Calculated properties

SiHBr(a) → SiH(a) + Br(a) on the Si-terminated (111) face of TiSi2, Strukturbericht C54
functional: harmonic transition-state theory on r2SCAN+rVV10//rev-vdW-DF2
remark: the same calculation in rev-vdW-DF2 missed its lab check on barriers
log10 of the forward rate constant in s⁻¹ (200 °C): 6.4
log10 of the forward rate constant in s⁻¹ (300 °C): 7.5
log10 of the forward rate constant in s⁻¹ (400 °C): 8.3
log10 of the backward rate constant in s⁻¹ (300 °C, per site at unit coverages): 8.5

gas-phase dissociation Se(tBu)Cl⁺ → Se(tBu)⁺ + Cl
functional: ωB97M-V//ωB97X-D3(BJ)
remark: not checked against measurements
dissociation energy at 0 K: 2.76 eV

surface-fluorinated α-Al2O3(0001), 15.3 F nm⁻², reaction Al* + 3 F* + NMe3(g) → Al vacancy + AlF3(NMe3)(g) at a top Al atom (originally bonded to 3 O and 3 F), 1.37 nm² cell
functional: r2SCAN+rVV10
remark: not checked against measurements
overall reaction energy per atom removed: 2.73 eV

Li2Ni12P7 (P-6), r2SCAN structure
functional: LAK + Boltzmann transport with a constant relaxation time
remark: the same calculation in r2SCAN missed its lab check on Hall coefficients for a constant mean free path; a component's sign depends on the scattering that is assumed; so anisotropic that a polycrystal's value can lie far from the mean
ordinary weak-field Hall coefficient at 295 K (negative if electron-like) (field along a): 6.35 ×10⁻¹⁰ m³/C
ordinary weak-field Hall coefficient at 295 K (negative if electron-like) (field along c): -2.12 ×10⁻¹⁰ m³/C
ordinary weak-field Hall coefficient at 295 K (negative if electron-like) (averaged over directions): 3.53 ×10⁻¹⁰ m³/C

a-InGaZnO4 (low density, 4.75 g/cc), O atom (neighbours Zn at 1.83 Å (which has 3 O), Ga at 1.88 Å (4 O), In at 2.08 Å (4 O); 3.21 Å from the defect) at an O vacancy (charge +2; the missing O was bonded to 2 In and 1 Zn; nearest metals Zn at 2.4 Å, Zn at 2.8 Å, In at 2.9 Å, Ga at 3.9 Å and Zn at 4.0 Å)
functional: DFT (r2SCAN)
remark: such values missed their lab check; a learned potential made the glass; includes a lasting rearrangement of the glass
quadrupole coupling C_Q of ¹⁷O: 4.87 MHz
field-gradient asymmetry η: 0.17

amorphous TiO2 with 4.1 OH per nm², carrying the product of O-H* + MoF6 → O-MoF5* + HF (with that O pulled off the surface in the product's settled form), reaction MoOF5* + H2 → MoHF5(OH)*, 1.46 nm² cell, gas at 10 Pa
functional: transition-state theory on ωB97M-V//r2SCAN+rVV10
remark: not checked against measurements; one patch of a glass that a learned potential made; the precursor's own reaction is doubtful; the reference surface relaxed to a lower form; with estimated vibrations
log10 of the rate constant of the reaction from the adsorbed state in s⁻¹ (250 °C): -13.7

beta-Si3N4 (0001) (clean surface), surface Si atom (bonded to 3 N, and to Cl of the adsorbate; 0.3 Å below the adsorbate-free surface's top heavy atom; one of 3 alike) beside reacted AlCl3 (split into Al (on N) and 3 × Cl (on Si)), coverage 0.67 per nm²
functional: r2SCAN+rVV10
remark: the surface is metastable, as it has a lower form; other products may be lower
shortest bond length Si-N: 1.70 Å
longest bond length Si-N: 1.76 Å
bond length Si-Cl (to the adsorbate): 2.08 Å

clean (110) facet of W, reaction MoF6 → MoF5* + F* at a full inhibitor layer of acetic acid (bound by AcOH → C2H3O2* + ½ H2; 7.4 per nm²), less one molecule per cell,, 1.48 nm² cell
functional: optB88-vdW//r2SCAN+rVV10
remark: not checked against measurements; a product has no bond to the surface, and might desorb
reaction energy (from the separated reactants to the adsorbed products): -2.03 eV

Au (Fm-3m), cadmium replacing gold at the intrinsic stacking fault on the (111) plane
functional: RPBE on rescaled r2SCAN geometries (VASP)
remark: not checked against measurements
segregation energy (on the site nearest the fault plane, negative if bound): -0.038 eV

amorphous SiO2 between Mo(110) electrodes with 1.8 more O per nm², mean line of the regular Si atoms 3 to 5.5 Å from the metal in the amorphous SiO2 in a stack
functional: PBEsol ΔSCF on r2SCAN geometries
remark: one small model of the interface; the stack has a lower, rebuilt form; the oxide's binding energies are probably too high
core-level Si 2p binding energy (from the Fermi level, calibrated to one measured line): 103.43 eV

o-Hf0.5Zr0.5O2(100) on a-SiO2, O atom (bonded to 2 Hf at 2.09 to 2.10 Å and 1 Zr at 2.21 Å; 2.5 Å from the defect's centre; 5.5 Å into the orthorhombic Hf0.5Zr0.5O2 from the interface) at an O vacancy (charge +2; 3.0 Å into the orthorhombic Hf0.5Zr0.5O2 from the interface) in a stack
functional: PBEsol ΔSCF on HSE06 geometries
remark: atoms' shifts narrowly missed their lab check; one small model of the interface; the alloy is an ordered stand-in
core-level O 1s binding-energy shift (relative to the same atom without the defect): 0.51 eV
initial-state part of the O 1s shift (relative to the same atom without the defect): 0.58 eV
final-state (screening) part of the O 1s shift (relative to the same atom without the defect): -0.07 eV

monolayer PtS2 on monolayer GaS in antiparallel AbbA AcB stacking, sites lettered from the bottom, anions in capitals, strained to a common lattice
functional: optB86b-vdW
remark: not checked against measurements; sensitive to the choice of valence shells
energy relative to AbbA BaC stacking: 71.37 meV per unit cell
interlayer spacing between the facing atomic planes: 3.668 Å

amorphous In-Zn oxide (In:Zn = 1:3), O atom (bonded to 2 In and 2 Zn; 3.91 Å from the defect) at an O vacancy holding one H (charge -1; as H on metal; the missing O was bonded to 1 In and 3 Zn; nearest metals Zn at 1.5 Å, Zn at 1.7 Å, Zn at 1.8 Å, Zn at 2.6 Å and Zn at 2.9 Å)
functional: LAK on r2SCAN geometries
remark: such values missed their lab check; a learned potential made the glass; metals trap two of the electrons, and in HSE06 such forms are almost never as stable as charge +1; the sign means little, as η is near 1
quadrupole coupling C_Q of ¹⁷O: -2.04 MHz

Rh_i in amorphous Si3N4, charge 0, mean over cells
functional: PBEsol on r2SCAN geometries
remark: not checked against measurements; a learned potential made the glass; the guest binds to a flaw of the glass in some cells; a lower path may be missing
barrier to migrate 10 Å from its lowest site: 2.75 eV

wurtzite Al0.67Sc0.33N doped with 8.33% La on the cation sites, (0001) film at -1% biaxial strain, one quasi-random Al28Sc16La4N48 cell, uniform polarization reversal through the layered hexagonal structure
functional: DFT (LDA)
remark: the same calculation in r2SCAN+rVV10 missed its lab check; real films switch at far lower fields
intrinsic coercive field from the path's steepest slope (forward): 40.5 MV/cm
intrinsic coercive field from the path's steepest slope (backward): 36.9 MV/cm

zinc blende SiC, substitutional Zr on the C site, charge +2, Zr relaxed off the site, like an interstitial beside a vacancy
functional: DFT (r2SCAN)
displacement of Zr from the lattice site: 1.28 Å